Calculated properties

compound, symmetry, system, measured, theory, remark, result
Si3O3N2, Cc, (201) surface, -, DFT (r2SCAN), may be polar, γ_surf 2.28 J/m²
actinium boride (AcB₆), "Pm3̄m, #221", -, -, DFT (r2SCAN), -, magnetic moment 0.00 μB/atom
strontium niobium selenide (SrNb₂Se₄), "Pbcn, #60", -, -, hybrid DFT (HSE06), -, calculated bandgap 1.10 eV
BaCdOTe, "R3m, #160", -, -, HSE06+D3, -, magnetic moment 0.00 μB/atom
yttrium tantalum carbide (YTaC₂), "Pnma, #62", (201) face, -, DFT (r2SCAN), -, γ_surf 2.10 J/m²
tantalum ruthenium gallium germanide (Ta₂Ru₈Ga₇Ge), "Amm2, #38", (001) face, -, the study of adsorption in HSE06 (starting from r2SCAN's structures), on one of two sides that nearly tie, HSE06 adsorption energy of H -0.52 eV; HSE06 adsorption energy of CO -0.20 eV; HSE06 adsorption energy of H relative to that of CO -0.32 eV
Ni-Pt-Zn-Ga compound Ni₂Pt₇Zn₇Ga₂, "Cmmm, #65", -, -, DFT (r2SCAN), -, E_form -0.56 eV per atom
Na-Mg-Ta-Re compound NaMg₂Ta₃Re₂, "P4/mmm, #123", -, -, DFT (r2SCAN), -, volume per atom 19.6 Å³/atom
LaCu16Zn7AlGe7S32, Cm, -, -, B3LYP, -, calculated bandgap 1.63 eV
RbCuThSeS₂, "Cmcm, #63", -, -, hybrid DFT (HSE06), -, E_form -1.61 eV per atom
manganese indium chloride (Mn₃In₂Cl₈), "C2/m, #12", -, -, r2SCAN+rVV10, -, calculated bandgap 2.63 eV
magnesium zinc titanium sulfide (Mg₁₁Zn₄TiS₁₆), "I4/mmm, #139", -, -, DFT (r2SCAN), -, E_form -1.40 eV per atom
Y2Se3, P-3m1, -, Y2Se3 (Fddd): density 5.13 g/cm³, r2SCAN+rVV10, -, mass per unit volume 4.82 g/cm³; decomposition energy ΔEd (compound minus competing phases) 83 meV per atom; energy of cohesion 5.46 eV per atom
Sr₂CuScO₃Se, "P4/nmm, #129", -, -, DFT (r2SCAN), -, magnetic moment 0.00 μB/atom
Mg-Rh-Ga compound MgRh₂Ga, "P4/mmm, #123", point defect V_Ga×, -, DFT (r2SCAN), -, ΔM_tot per vacancy 0.00 μ_B
Zr4CuP5, P2/m, -, -, DFT (r2SCAN), -, volume per atom 18.5 Å³/atom
potassium calcium tantalum arsenide (K₂CaTaAs₃), "Pnma, #62", -, -, DFT (r2SCAN), -, surface energy weighted by Wulff facet area fractions 0.29 J/m²; fractional area of the dominant set of symmetry-equivalent faces on the Wulff polyhedron 38 %; equilibrium crystal shape (ECS) flatness 1.83; elongation of the crystal's equilibrium form 1.83; sphericity Ψ of the equilibrium particle shape 0.80; formation energy ΔEf for a 5 nm crystallite -0.644 eV per atom
CuScHf3Ge4Se12, R3m, -, -, r2SCAN+D4, -, energy cost of exfoliation per unit area (ΔE_exf) 23.3 meV/Å^2; exfoliation energy excluding the vdW contribution 11.7 meV/Å^2
SrCaW2O8, P-1, -, -, hybrid DFT (HSE06), -, E_form -2.64 eV per atom
Cu4As7TeO24, C2, -, -, DFT (r2SCAN), -, E_form -1.12 eV per atom
BaBiO₂(NO₃), "Cm, #8", point defect Si_N, -, "the study of a defect (r2SCAN, against HSE06's band edges, with one trapped carrier's self-interaction removed)", -, mid-gap defect formation energy in the most favourable chemical-potential limit 1.82 eV
cubic Laves phase NdMg₂, -, point defect Hᵢ, -, DFT (r2SCAN), 4f moments left out, binding energy (BE) of one additional H atom 0.48 eV; ΔV on adding one H atom 3.1 Å3; Δμ_tot of the cell upon incorporation of a single H atom 0.00 μ_B
yttrium molybdenum oxide (Y₂Mo₄O₁₅), "P2₁/c, #14", -, -, DFT (r2SCAN), -, bulk modulus K 47 GPa
Zr₃C₂Sb₂, "P3̄m1, #164", -, -, DFT (r2SCAN), -, volume per atom 20.2 Å³/atom